Computed values

[DFT-LDA] Sc6Mg2Zn [I4/mmm]: density = 3.34 g/cm³, energy above competing phases = 35 meV/atom, states at Fermi level = 1.75 per eV per atom
[HSE06 hybrid DFT] ScMgPtIn intermetallic [F-43m, #216]: density = 8.66 g/cm³, energy above competing phases = 92 meV/atom